DFT results

porous OSG (SiCOH) with CH3/Si = 2/3 (Si27C18O45H54 cell), reaction Si-O + H2S → Si-SH + H-O of one molecule with one Si-O bond, attack at the Si of one SiO3C1 unit, 1.62 Å bond taken as typical, leaving O shared by 2 Si with a bridging angle of 141°
functional: transition-state theory on r2SCAN+rVV10
remark: not checked against measurements; the glass is a bond-switching model; may be several orders of magnitude too high; rough, as the saddle's unstable mode wasn't resolved; no tunnelling or back reaction
decadic logarithm of the rate coefficient in s⁻¹ for a molecule in the site neighbouring the bond at 25 °C: -24.5
log10(r/s⁻¹) for the per-bond rate r at 25 °C and an equilibrium gas pressure of 1 bar: -26.1

WO3 (amorphous), reaction W-O + HF → W-F + H-O of one molecule with one W-O bond, at a typical 1.69 Å W–O bond, attacked W bonded to 6 O, leaving O bonded to 1 W
functional: transition-state theory on r2SCAN+rVV10
remark: not checked against measurements; a learned potential made the glass; its cells are open ones, with large voids; may be several orders of magnitude too high; the search is unsure in glasses with a metal; the attacked bond doesn't fully break; no tunnelling or back reaction
decadic logarithm of the rate coefficient in s⁻¹ for a molecule in the site neighbouring the bond at 25 °C: -4.4
log10(r/s⁻¹) for the per-bond rate r at 25 °C and an equilibrium gas pressure of 1 bar: -4.5

N in-diffusion at Si/Ti-terminated Ti5Si3(0001), 4.2 at./nm² of adsorbed N (2 per simulation cell), weakest-bound atom migrating from the shallower (≤ 2.15 Å) to the deeper (2.15–4.3 Å) subsurface region, most stable site in each, others as surface spectators
functional: rev-vdW-DF2 + harmonic transition-state theory
remark: not checked against measurements
log10 of the rate coefficient in 1/s at 200 °C: -15.8
log10 of the rate coefficient in 1/s at 300 °C: -10.7
log10 of the rate coefficient in 1/s at 400 °C: -7.2

amorphous CaMgSi2O6, reaction Ca-O + H2 → Ca-H + H-O of one molecule with one Ca-O bond, at one 2.33 Å bond picked as typical, with the attacked Ca bonded to 8 O, and the leaving O to 1 Si, 1 Mg and 2 Ca at angles of 84°, 91° and 140° to the bond
functional: transition-state theory on r2SCAN+rVV10
remark: not checked against measurements; a learned potential made the glass; other bonds change too; the search is unsure in glasses with a metal; includes the molecule's move from another atom, where it may react more easily; rough, as the saddle's unstable mode wasn't resolved; no tunnelling or back reaction
decadic logarithm of the rate coefficient in s⁻¹ for a molecule in the site neighbouring the bond at 400 °C: 1.6
decadic logarithm of the rate coefficient in s⁻¹ for a molecule in the site neighbouring the bond at 900 °C: 6.2

inward migration of atomic hydrogen at the (111) surface of molybdenum, at 15.5 H nm⁻² (8 in the cell), for the most weakly bound adatom with the others left on the surface: lowest-energy surface site → lowest-energy site down to 2.15 Å, tunneling ignored
functional: RPBE + harmonic transition-state theory on rescaled rev-vdW-DF2 geometries and vibrations
remark: not checked against measurements; a lower route may have been missed; rough, as the saddle is mainly a motion of other atoms
log10 of the rate coefficient in 1/s at 200 °C: 3.2
log10 of the rate coefficient in 1/s at 300 °C: 4.9
log10 of the rate coefficient in 1/s at 400 °C: 6.1

Ta2O5 (amorphous), reaction Ta-O + HBr → Ta-Br + H-O of one molecule with one Ta-O bond, for cleavage of one 1.9 Å bond chosen for its low transition- and final-state energies, with attack on Ta bound to 5 O and the leaving O bridging 2 Ta at 147°
functional: transition-state theory on r2SCAN+rVV10
remark: not checked against measurements; a learned potential made the glass; may be several orders of magnitude too high; the search is unsure in glasses with a metal; the attacked bond doesn't fully break; no tunnelling or back reaction
decadic logarithm of the rate coefficient in s⁻¹ for a molecule in the site neighbouring the bond at 25 °C: 9.4
log10(r/s⁻¹) for the per-bond rate r at 25 °C and an equilibrium gas pressure of 1 bar: -5.5

O diffusion toward the surface at the Si-terminated (021) face of C49-phase TiSi2, axes a < c < b, 1.2 O atoms/nm², from its most stable site 2.37 to 4.73 Å deep to that up to 2.37 Å deep
functional: rev-vdW-DF2 + harmonic transition-state theory
remark: not checked against measurements; the real surface would probably be partly covered by its own adatoms
log10 of the rate coefficient in 1/s at 200 °C: 8.5
log10 of the rate coefficient in 1/s at 300 °C: 9.3
log10 of the rate coefficient in 1/s at 400 °C: 9.8

out-diffusion of B toward the Al-terminated γ-TiAl(110) surface, indices of the four-atom cell, 1.5 B atoms/nm², from its most stable site up to 2.15 Å deep to that on the surface
functional: rev-vdW-DF2 + harmonic transition-state theory
remark: not checked against measurements
log10 of the rate coefficient in 1/s at 200 °C: -5.1
log10 of the rate coefficient in 1/s at 300 °C: -1.9
log10 of the rate coefficient in 1/s at 400 °C: 0.4

inward diffusion of S at the Ti(0001) surface, 1.9 S atoms/nm², from its most stable site up to 2.15 Å deep to that 2.15 to 4.3 Å deep
functional: BEEF-vdW + harmonic transition-state theory on rescaled rev-vdW-DF2 geometries and vibrations
remark: not checked against measurements; magnetic, but relaxed without spin
log10 of the rate coefficient in 1/s at 200 °C: -1.6
log10 of the rate coefficient in 1/s at 300 °C: 0.9
log10 of the rate coefficient in 1/s at 400 °C: 2.7

inward diffusion of O at the Si-terminated tetragonal WSi2(112) surface, the most weakly bound atom of an adsorbed layer of 4.8 O atoms/nm² (4 per cell), with the others left on the surface, from its most stable site up to 2.15 Å deep to that 2.15 to 4.3 Å deep
functional: RPBE + harmonic transition-state theory on rescaled rev-vdW-DF2 geometries and vibrations
remark: not checked against measurements; a lower route may have been missed
log10 of the rate coefficient in 1/s at 200 °C: -13.8
log10 of the rate coefficient in 1/s at 300 °C: -9.1
log10 of the rate coefficient in 1/s at 400 °C: -5.8

inward diffusive transport of hydrogen at the stepped (211)-oriented Rh surface, deeper penetration, 0–2.15 Å → 2.15–4.3 Å, of the weakest-bound H from a 9.9 nm⁻² layer (7 per cell), most stable site to most stable site, other adatoms kept on the surface, no tunneling correction
functional: r2SCAN+rVV10 + harmonic transition-state theory on rescaled rev-vdW-DF2 geometries and vibrations
remark: not checked against measurements; the slab may have a lower magnetic state
log10 of the rate coefficient in 1/s at 200 °C: 7.0
log10 of the rate coefficient in 1/s at 300 °C: 8.1
log10 of the rate coefficient in 1/s at 400 °C: 8.8

bulkward diffusion of N at Ni(111) (ferromagnetic), 2.1 N nm⁻², initial state: lowest-energy site ≤ 2.15 Å deep, final state: lowest-energy site 2.15–4.3 Å deep
functional: r2SCAN+rVV10 + harmonic transition-state theory on rescaled rev-vdW-DF2 geometries and vibrations
remark: the same calculation in rev-vdW-DF2 missed its lab check
log10 of the rate coefficient in 1/s at 200 °C: -9.0
log10 of the rate coefficient in 1/s at 300 °C: -5.2
log10 of the rate coefficient in 1/s at 400 °C: -2.5